Computed values

Formula  Symmetry  Theory  Remark  Result
BaCaPd$_4$Zn$_4$  Cmmm  r2SCAN  -  polycrystalline longitudinal elastic wave velocity v$_l$ 3.784 km s⁻¹; transverse acoustic velocity v$_T$ in polycrystalline form 1.648 km s⁻¹; Debye temperature Θ$_D$ from the average sound velocity 204.3 K
Co$_3$Al$_2$Ga  P$\bar{3}$m1  r2SCAN  -  polycrystalline longitudinal elastic wave velocity v$_l$ 7.058 km s⁻¹; transverse acoustic velocity v$_T$ in polycrystalline form 4.105 km s⁻¹; Debye temperature Θ$_D$ from the average sound velocity 604.0 K
Ti$_2$Ge$_2$O$_7$  C2/m  PBEsol  -  polycrystalline longitudinal elastic wave velocity v$_l$ 6.973 km s⁻¹; transverse acoustic velocity v$_T$ in polycrystalline form 3.392 km s⁻¹; Debye temperature Θ$_D$ from the average sound velocity 497.8 K
AgSnSb  F-43m  PBEsol  -  polycrystalline longitudinal elastic wave velocity v$_l$ 3.390 km s⁻¹; transverse acoustic velocity v$_T$ in polycrystalline form 1.378 km s⁻¹; Debye temperature Θ$_D$ from the average sound velocity 158.0 K
Hf$_3$TaRh$_4$  Cm  PBEsol  -  polycrystalline longitudinal elastic wave velocity v$_l$ 4.240 km s⁻¹; transverse acoustic velocity v$_T$ in polycrystalline form 1.738 km s⁻¹; Debye temperature Θ$_D$ from the average sound velocity 228.4 K
Ti$_2$CoPb  F$\bar{4}$3m  EAM (force field)  -  polycrystalline longitudinal elastic wave velocity v$_l$ 4.194 km s⁻¹; transverse acoustic velocity v$_T$ in polycrystalline form 1.323 km s⁻¹; Debye temperature Θ$_D$ from the average sound velocity 166.6 K
MgCdSi$_2$As$_4$  I$\bar{4}$  r2SCAN  -  polycrystalline longitudinal elastic wave velocity v$_l$ 5.104 km s⁻¹; transverse acoustic velocity v$_T$ in polycrystalline form 2.793 km s⁻¹; Debye temperature Θ$_D$ from the average sound velocity 323.1 K
MgSiF$_6$  Fm$\bar{3}$m  PET-MAD-S 1.6 (machine-learned potential)  -  polycrystalline longitudinal elastic wave velocity v$_l$ 7.429 km s⁻¹; transverse acoustic velocity v$_T$ in polycrystalline form 4.129 km s⁻¹; Debye temperature Θ$_D$ from the average sound velocity 594.0 K
In$_5$GaAlAsSb$_6$  Cm  PET-MAD-S 1.6 (machine-learned potential)  -  polycrystalline longitudinal elastic wave velocity v$_l$ 3.758 km s⁻¹; transverse acoustic velocity v$_T$ in polycrystalline form 2.063 km s⁻¹; Debye temperature Θ$_D$ from the average sound velocity 215.4 K
Hf$_2$VRh$_9$  P$\bar{3}$m1  PBEsol  -  polycrystalline longitudinal elastic wave velocity v$_l$ 5.866 km s⁻¹; transverse acoustic velocity v$_T$ in polycrystalline form 3.298 km s⁻¹; Debye temperature Θ$_D$ from the average sound velocity 450.4 K
MoTa$_2$W$_3$  P2/m  PBEsol  -  polycrystalline longitudinal elastic wave velocity v$_l$ 5.012 km s⁻¹; transverse acoustic velocity v$_T$ in polycrystalline form 2.608 km s⁻¹; Debye temperature Θ$_D$ from the average sound velocity 343.7 K
SrPdZn4  F-43m  PBEsol  -  polycrystalline longitudinal elastic wave velocity v$_l$ 3.936 km s⁻¹; transverse acoustic velocity v$_T$ in polycrystalline form 1.875 km s⁻¹; Debye temperature Θ$_D$ from the average sound velocity 246.1 K
YGaF$_6$  R$\bar{3}$  PBEsol  doubtful: two programs disagree under PBEsol  polycrystalline longitudinal elastic wave velocity v$_l$ 3.156 km s⁻¹
Y2Si2O7  Fd-3m  MACE-MPA-0 (machine-learned potential)  -  polycrystalline longitudinal elastic wave velocity v$_l$ 8.739 km s⁻¹; transverse acoustic velocity v$_T$ in polycrystalline form 4.868 km s⁻¹; Debye temperature Θ$_D$ from the average sound velocity 738.9 K
LuCu4Ga  Cmmm  PBEsol  -  polycrystalline longitudinal elastic wave velocity v$_l$ 4.617 km s⁻¹; transverse acoustic velocity v$_T$ in polycrystalline form 2.441 km s⁻¹; Debye temperature Θ$_D$ from the average sound velocity 334.3 K
Ni$_7$Ag  Fm$\bar{3}$m  EAM (force field)  -  polycrystalline longitudinal elastic wave velocity v$_l$ 5.014 km s⁻¹; transverse acoustic velocity v$_T$ in polycrystalline form 2.650 km s⁻¹; Debye temperature Θ$_D$ from the average sound velocity 387.1 K
V$_2$Ni$_2$PtPd  Pmm2  PBEsol  -  polycrystalline longitudinal elastic wave velocity v$_l$ 5.736 km s⁻¹; transverse acoustic velocity v$_T$ in polycrystalline form 2.961 km s⁻¹; Debye temperature Θ$_D$ from the average sound velocity 424.4 K
TaNiSi  F-43m  MACE-MPA-0 (machine-learned potential)  -  polycrystalline longitudinal elastic wave velocity v$_l$ 5.869 km s⁻¹; transverse acoustic velocity v$_T$ in polycrystalline form 2.869 km s⁻¹; Debye temperature Θ$_D$ from the average sound velocity 389.9 K
TaRuNi4  F-43m  MACE-MPA-0 (machine-learned potential)  -  polycrystalline longitudinal elastic wave velocity v$_l$ 6.066 km s⁻¹; transverse acoustic velocity v$_T$ in polycrystalline form 3.152 km s⁻¹; Debye temperature Θ$_D$ from the average sound velocity 454.4 K
Al$_2$GaB$_2$P$_5$  Cm  PBEsol  -  polycrystalline longitudinal elastic wave velocity v$_l$ 8.082 km s⁻¹; transverse acoustic velocity v$_T$ in polycrystalline form 4.780 km s⁻¹; Debye temperature Θ$_D$ from the average sound velocity 620.5 K
TaRuFe$_4$  F$\bar{4}$3m  MACE-MPA-0 (machine-learned potential)  -  polycrystalline longitudinal elastic wave velocity v$_l$ 4.950 km s⁻¹; transverse acoustic velocity v$_T$ in polycrystalline form 2.692 km s⁻¹; Debye temperature Θ$_D$ from the average sound velocity 381.7 K
CdEr3N  Pm-3m  MACE-MPA-0 (machine-learned potential)  -  polycrystalline longitudinal elastic wave velocity v$_l$ 4.133 km s⁻¹; transverse acoustic velocity v$_T$ in polycrystalline form 2.414 km s⁻¹; Debye temperature Θ$_D$ from the average sound velocity 285.3 K
Mo$_2$GeSi$_3$  Amm2  PBEsol  -  polycrystalline longitudinal elastic wave velocity v$_l$ 7.968 km s⁻¹; transverse acoustic velocity v$_T$ in polycrystalline form 5.043 km s⁻¹; Debye temperature Θ$_D$ from the average sound velocity 691.0 K
Cs2RbK3TeS2Se3  P1  PBEsol  -  polycrystalline longitudinal elastic wave velocity v$_l$ 2.727 km s⁻¹; transverse acoustic velocity v$_T$ in polycrystalline form 1.450 km s⁻¹; Debye temperature Θ$_D$ from the average sound velocity 144.2 K